Crystal & Symmetry & Method & Result \\
\hline
tetragonal Ca₂Rh₃IrGe₄ & P4̄m2 & DFT-r2SCAN & B_0 117 GPa \\
tetragonal V₄Fe₃Ru & P4/mmm & DFT-r2SCAN & electric field gradient (EFG) V_zz at vanadium nuclei 0.14 ×10²¹ V/m²; EFG asymmetry (V) 0.16; size of the V NMR quadrupolar coupling C_Q 0.182 MHz; highest zero-field quadrupole resonance frequency of the V nuclei 0.039 MHz; electric field gradient (EFG) V_zz at ruthenium nuclei 0.78 ×10²¹ V/m²; EFG asymmetry (Ru) 0.00 \\
orthorhombic Zr₃InC & Cmcm & DFT-r2SCAN & average Bader volume of Zr 16.7 Å^3; average Bader volume of In 30.3 Å^3; average Bader volume of C 15.5 Å^3 \\
monoclinic TiVMn₂As₄ & P2/m & DFT-r2SCAN & elastic constant C46 1.0 GPa \\